InAu5Ge in P4/mmm, no. 123
functional: r2SCAN+SOC
DOS near E_F (about ±0.4 eV): 0.308 states/eV per atom

americium(III) chloride(0001) in P63/m, no. 176, film thickness 8.2 Å
functional: PBEsol
remark: doubtful: the result may have an error that comes from the set-up or the analysis
largest local magnetic moment (spin contribution): 5.909 μ_B

VMo2C2 in R-3m, (11-20) surface, 10.3 Å film
functional: PBEsol
specific surface energy: 3.27 J/m2

MoSi7C8 in P3m1, Ge substituting for Si (site 3 of 7), 14.3% Ge
functional: r2SCAN
DOS near E_F (about ±0.4 eV): 0.113 states/eV per atom

Mo5S7SeTe2 in Cm
functional: SevenNet-l3i5+D3(BJ) (machine-learned potential)
remark: without LO-TO splitting
highest phonon wavenumber at q = 0 (without LO–TO splitting): 428 1/cm

Cu4TiMg in P4/mmm, no. 123, neutral copper vacancy (V_Cu) (14-fold site), cell size N_atoms = 24
functional: r2SCAN
average displacement of first-nearest-neighbor atoms away from the defect site: -0.072 Å
maximum displacement of a host atom from its unrelaxed position: 0.226 Å

OsScGe(10-10) in P-62m, no. 189, film thickness 18.0 Å
functional: HSE06
remark: doubtful
E_vac − E_F: 4.18 eV

GaPdRuHf in I-4m2, no. 119, neutral gallium-on-palladium antisite defect (Ga_Pd), vs. pure elements, 32 atoms/cell
functional: N12
remark: doubtful: it includes the strain energy of another functional's geometry
energy of formation: 1.52 eV

Pt2TiSe3Te3 in P3m1, no. 156, substitutional bismuth on the tellurium site (Bi_Te) (site 3 of 3), on 1 of 12 sublattice sites
functional: r2SCAN+D3(BJ)
unit cell dimension a: 3.844 Å
c lattice constant: 16.63 Å
average bond length at the dopant site (3 nearest neighbors): 2.753 Å
ΔV_atom/V_atom: 0.146 %

In3Al3P5Sb in Cm, neutral Sb-on-In antisite (site 1 of 3), 36-atom cell, from the pure elements
functional: PBEsol
energy of formation: 1.65 eV

VZnScO4 in Imma, no. 74
functional: r2SCAN
unit cell dimension a: 5.876 Å
b-axis length: 6.151 Å
c lattice constant: 8.625 Å

Zn4S3Te in P-4m2, Cd substituting for Zn (next to 4 S), 1 in 16
functional: DD-RSH-CAM
theoretical maximum bandgap in the neighbourhood of the Fermi energy: 2.431 eV
theoretical HOMO-LUMO gap: 2.431 eV

GaCuMn in P-6m2, no. 187
functional: PET-OMat-S (machine-learned potential)
Hill-averaged shear modulus G_H: 55.95 GPa
Hill Young's modulus E_H: 141.7 GPa
elastic stiffness coefficient c11: 204.2 GPa
elastic stiffness coefficient c12: 84.94 GPa
elastic stiffness coefficient c13: 44.56 GPa
elastic stiffness coefficient c33: 167.3 GPa

Mg2BaP2 in I4/mmm, no. 139, substitutional silicon on the phosphorus site (Si_P), on 1 of 18 sublattice sites
functional: optB88-vdW
remark: doubtful: it includes the strain energy of another functional's geometry
substitution energy E_sub: 2.50 eV

Y4InSe3 in I4/mmm, (100) surface, 11.6 Å film
functional: r2SCAN
remark: doubtful
DOS near E_F (about ±0.2 eV): 0.311 states/eV per atom

AgYSr2Se4 in P2/m, no. 10, neutral yttrium-on-silver antisite defect (Y_Ag), vs. pure elements, 32 atoms/cell
functional: PBEsol
energy of formation: -3.27 eV

Al6Ni5Pt in Pmmm, no. 47, neutral platinum-on-aluminum antisite defect (Pt_Al) (next to 6 Al and 8 Ni), cell size N_atoms = 24
functional: r2SCAN
remark: doubtful: the result may have an error that comes from the set-up or the analysis
average displacement of first-nearest-neighbor atoms away from the defect site: 0.032 Å

Nb2Cu3O8 in P-1, no. 2
functional: PBEsol
remark: not the ground state; doubtful
electron spin polarization in an energy window around E_F: -8.29 %

AuIr3Ca2Ge4 in P-4m2, no. 115, neutral gold-on-germanium antisite defect (Au_Ge) (site 2 of 3), cell size N_atoms = 30
functional: r2SCAN
average displacement of first-nearest-neighbor atoms away from the defect site: 0.150 Å
maximum displacement of a host atom from its unrelaxed position: 0.154 Å

GaRu2W(110) in P4/mmm, no. 123, film thickness 4.2 Å
functional: r2SCAN
DOS near E_F (about ±0.2 eV): 0.757 states/eV per atom

In5NP2As2 in Cm, no. 8, neutral indium vacancy (V_In) (site 3 of 5), cell size N_atoms = 30
functional: PBEsol
remark: doubtful
total magnetic moment per cell: 0.455 μ_B
largest local magnetic moment (spin contribution): 0.030 μ_B

Zn2Rh2Sr(100) in I4/mmm, no. 139, film thickness 8.5 Å
functional: r2SCAN
DOS near E_F (about ±0.2 eV): 0.507 states/eV per atom

rock-salt HfC in Fm-3m, Sb substituting for Hf, 1 in 16
functional: HSE06
remark: doubtful: it includes the strain energy of another functional's geometry
substitution energy E_sub: 6.77 eV

HHgOF in P212121, no. 19, substitutional cadmium on the mercury site (Cd_Hg), on 1 of 8 sublattice sites
functional: HSE06+D3(BJ)
substitution energy E_sub: -1.99 eV